Within r2SCAN+rVV10, the (100) surface of tetragonal (P42/nmc) HfO2 (indexed on the primitive cell, with water at a chemical potential of -1.5 eV from a free molecule's energy at 0 K, lowest termination found) (remark: not checked against measurements) is found to have a water coverage of 5.4 H2O per nm².